| crystal | case | method | remark | result |
|---|---|---|---|---|
| α-cristobalite SiO2(101) surface with a single-silanol density of 4.9 nm⁻² | reaction O-WF5* + BH3 → O-WHF4* + BH2F (ligand swap with a co-reactant; following O-H* + WF6 → O-WF5* + HF; the grafted W is bonded to one O of the surface), 1.63 nm² cell | transition-state theory on RPBE//r²SCAN+rVV10 | not checked against measurements; a higher saddle may lie on the way; a lower path may exist | log k (base 10, s⁻¹) referenced to the adsorbed state, T = 300 °C 2.3; log k (base 10, s⁻¹) referenced to the adsorbed state, T = 400 °C 3.7 |
| NH2/NH-terminated β-Si3N4(0001) (6.0 and 6.0 nm⁻², respectively) | reaction N-H* + Al2Me6 → N-Al2Me5* + CH4 (first ligand exchange), 1.50 nm² cell | transition-state theory on HSE06-D3(BJ)//r²SCAN+rVV10 | r2SCAN+rVV10 missed its lab check on barriers; a lower path may exist | decadic logarithm of the unimolecular rate constant (s⁻¹) for reaction of the adsorbed complex at 100 °C -5.1; decadic logarithm of the unimolecular rate constant (s⁻¹) for reaction of the adsorbed complex at 200 °C -1.3; decadic logarithm of the unimolecular rate constant (s⁻¹) for reaction of the adsorbed complex at 300 °C 1.3; decadic logarithm of the unimolecular rate constant (s⁻¹) for reaction of the adsorbed complex at 400 °C 3.0 |